DFT results

a-SiO2 with F coverage of 4.1 nm⁻², C atom (bonded to H and 2 N; C-N 1.32 to 1.33 Å) of intact adsorbed 1,2,4-triazole, at a coverage of 0.69/nm² | PBEsol ΔSCF on r²SCAN+rVV10 geometries (remark: not checked against measurements; one small patch, and a learned potential made the glass; the surface is metastable, as it has a lower form) | core-level C 1s binding-energy shift (relative to C bonded to H and 2 N in gaseous triazole, 1.32 and 1.34 Å from its heavy neighbours): 0.83 eV
bare cubic TaN(100), distorted, C atom (bonded to H, 2 C and Mg, and to Ta of the surface; C-C 1.57 to 1.63 Å, C-Mg 2.20 Å, C-surface Ta 2.38 Å; one of 2 alike) of intact adsorbed MgCp2, coverage 0.65 per nm² | r²SCAN ΔSCF on r²SCAN+rVV10 geometries (remark: not checked against measurements; the thin slab distorts; the surface is metastable, as it has a lower form; partly dissociated, with a bond stretched by over 18%; the slab is probably too thin, so it may be 0.4 eV off) | core-level C 1s binding-energy shift (relative to C bonded to H, 2 C and Mg in gaseous MgCp2, after adding the adsorbate-free surface's work function): -2.51 eV | initial-state part of the C 1s shift (relative to C bonded to H, 2 C and Mg in gaseous MgCp2, after adding the adsorbate-free surface's work function): 0.10 eV | final-state (screening) part of the C 1s shift (relative to C bonded to H, 2 C and Mg in gaseous MgCp2, after adding the adsorbate-free surface's work function): -2.61 eV
bare β-Si3N4(0001), C atom (in C8H19N2Si; bonded to N and 3 C; one of 2 alike) of reacted SiH2(NHtBu)2 (split into C8H19N2Si (on N and Si), H (on Si) and 2 × H (on N)), coverage 0.67 per nm² | HSE06 ΔSCF on r²SCAN+rVV10 geometries (remark: not checked against measurements; the surface is metastable, as it has a lower form; other products may be lower) | core-level C 1s binding-energy shift (relative to C bonded to N and 3 C in gaseous SiH2(NHtBu)2): 0.10 eV
clean Pt(111), C atom (in C6H18N3Si; bonded to 3 H and N; C-N 1.48 Å; one of 5 alike) of reacted SiH(NMe2)3 (split into C6H18N3Si (on Pt) and H (on Pt)), at a coverage of 0.94/nm² | PBEsol ΔSCF on r²SCAN+rVV10 geometries (remark: not checked against measurements; other products may be lower) | core-level C 1s binding-energy shift (relative to C bonded to 3 H and N in gaseous SiH(NMe2)3, after adding the adsorbate-free surface's work function): 0.02 eV
clean Al(111), C atom (in C5H7CuO2; bonded to 3 H and C; one of 2 alike) of the adsorbed product of the step Cu(acac)2 → Cu(acac)* + acac*, at a coverage of 0.91/nm² | PBEsol ΔSCF on r²SCAN+rVV10 geometries (remark: not checked against measurements; the product may have lower forms) | core-level C 1s binding-energy shift (relative to C bonded to 4 H in gaseous CH4, after adding the adsorbate-free surface's work function): -1.32 eV
hydroxylated (0001) surface of hexagonal La2O3 with 10.0 OH groups per nm², C atom (in C2H3O2; bonded to 3 H and C) of reacted acetic acid (split into C2H3O2 (on La) and H (on O)), at a coverage of 0.83/nm² | r²SCAN ΔSCF on r²SCAN+rVV10 geometries (remark: not checked against measurements; one of several forms of this termination; the surface is metastable, as it has a lower form; other products may be lower; a little less sure, as it converged slowly) | core-level C 1s binding-energy shift (relative to C bonded to 3 H and C in gaseous AcOH): -2.16 eV | final-state (screening) part of the C 1s shift (relative to C bonded to 3 H and C in gaseous AcOH): -1.24 eV
clean Mo(110), C atom (in C11H10Co2O5; bonded to O and Co, and to 3 Mo of the surface; one of 4 alike) of the adsorbed product of the step CCTBA → CO* + C11H10Co2O5* (CCTBA dissociates at its Co-C bond), at a coverage of 0.89/nm² | PBEsol ΔSCF on r²SCAN+rVV10 geometries (remark: not checked against measurements; the product may have lower forms) | core-level C 1s binding-energy shift (relative to C bonded to O and Co in gaseous CCTBA, a mean over 6 such atoms, after adding the adsorbate-free surface's work function): -3.59 eV
amorphous HfO2 with 6.7 F per nm², C atom (bonded to 3 H and C; one of 2 alike) of intact adsorbed ZnEt2, coverage 0.84 per nm² | PBEsol ΔSCF on r²SCAN+rVV10 geometries (remark: not checked against measurements; one small patch, and a learned potential made the glass; the surface is metastable, as it has a lower form; a bond of the surface opens) | core-level C 1s binding-energy shift (relative to C bonded to 3 H and C in gaseous ZnEt2): -0.44 eV
SiO2 on the {0001} faces of 4H-SiC, C atom (bonded to 3 Si at 1.78 to 1.79 Å; 1.9 Å from the defect's centre; 6.4 Å into the 4H-SiC from the interface at the Si face (0001) of 4H-SiC) at a Si vacancy (charge -2; 5.8 Å into the 4H-SiC from the interface at the Si face (0001) of 4H-SiC) in a stack | PBEsol ΔSCF on HSE06 geometries (remark: atoms' shifts narrowly missed their lab check; one small model of the interface) | core-level C 1s binding-energy shift (relative to the mean line inside the 4H-SiC without the defect): -2.47 eV | initial-state part of the C 1s shift (relative to the mean line inside the 4H-SiC without the defect): -2.29 eV | final-state (screening) part of the C 1s shift (relative to the mean line inside the 4H-SiC without the defect): -0.18 eV
bare (0001) surface of α-Al2O3, C atom (bonded to 3 H and C; one of 2 alike) of intact adsorbed iPrOH, at a coverage of 0.73/nm² | r²SCAN ΔSCF on r²SCAN+rVV10 geometries (remark: not checked against measurements) | core-level C 1s binding-energy shift (relative to C bonded to 3 H and C in gaseous iPrOH, a mean over 2 such atoms): -0.22 eV | initial-state part of the C 1s shift (relative to C bonded to 3 H and C in gaseous iPrOH, a mean over 2 such atoms): 0.70 eV | final-state (screening) part of the C 1s shift (relative to C bonded to 3 H and C in gaseous iPrOH, a mean over 2 such atoms): -0.92 eV
bare Ru(0001), C atom (bonded to H and 2 C, and to Ru of the surface; one of 4 alike) of intact adsorbed CpH, coverage 0.99 per nm² | PBEsol ΔSCF on r²SCAN+rVV10 geometries (remark: not checked against measurements) | core-level C 1s binding-energy shift (relative to C bonded to H and 2 C in gaseous CpH, a mean over 4 such atoms, after adding the adsorbate-free surface's work function): -0.99 eV
am-InGaZnO4 with a surface OH concentration of 6.9 per nm², C atom (in C6H16N2Zr; bonded to 3 H and N; one of 2 alike) of the adsorbed product of the step O-H* + O-Zr(NEtMe)3* → (O)2Zr(NEtMe)2* + HNEtMe (earlier: Zr(NEtMe)4 binds at O-H and loses NEtMe as HNEtMe), at a coverage of 0.86/nm² | PBEsol ΔSCF on r²SCAN+rVV10 geometries (remark: not checked against measurements; one small patch, and a learned potential made the glass; the surface is metastable, as it has a lower form; the product may have lower forms) | core-level C 1s binding-energy shift (relative to C bonded to 3 H and N in gaseous Zr(NEtMe)4, a mean over 4 such atoms): -0.67 eV
(111)-oriented CoSi2 with a bare surface ending in the atomic planes Si, Co, Si, C atom (bonded to H, 2 C and Zr) of intact adsorbed ZrCp(NMe2)3, at a coverage of 0.91/nm² | PBEsol ΔSCF on r²SCAN+rVV10 geometries (remark: not checked against measurements; partly dissociated, with a bond stretched by over 18%; a charge-transfer final state, so the main line may lie higher) | core-level C 1s binding-energy shift (relative to C bonded to H, 2 C and Zr in gaseous ZrCp(NMe2)3, after adding the adsorbate-free surface's work function): -0.61 eV
clean W(110), C atom (bonded to H, 2 C and Mo; C-C 1.45 to 1.48 Å, C-Mo 2.27 Å) of intact adsorbed Mo(C6H6)2, at a coverage of 0.88/nm² | RPBE ΔSCF on r²SCAN+rVV10 geometries (remark: not checked against measurements; partly dissociated, with a bond stretched by over 18%) | core-level C 1s binding-energy shift (relative to C bonded to H, 2 C and Mo in gaseous Mo(C6H6)2, after adding the adsorbate-free surface's work function): -1.48 eV
4H-SiC (P63mc), Si on C's site next to vanadium (V, which isn't a vacancy) on Si's site, 4H polytype, charge +3, on the C site with 4 Si at 1.88 to 1.90 Å, atom: C with 4 Si at 1.92 to 1.99 Å and 1 V at 2.08 Å, 2.1 Å from the defect | PBEsol ΔSCF on r²SCAN geometries (remark: such values missed their lab check) | core-level C 1s binding-energy shift (relative to the same site in the perfect crystal): 1.84 eV | core-level C 1s binding-energy shift (relative to the mean over C's sites in the perfect crystal): 1.82 eV
monoclinic ZrO2, C-Ga pair (CO–GaZr), charge +1, on the O site with 3 Zr at 2.05 to 2.16 Å, atom: C with 2 O at 1.43 to 1.44 Å, 1 Ga at 1.89 Å and 1 Zr at 2.40 Å, part of the defect | r²SCAN ΔSCF (remark: such values missed their lab check; less sure, as charge may have moved towards the hole) | core-level C 1s binding-energy shift (relative to interstitial C at charge +4): -6.71 eV | final-state (screening) part of the C 1s shift (relative to interstitial C at charge +4): -1.11 eV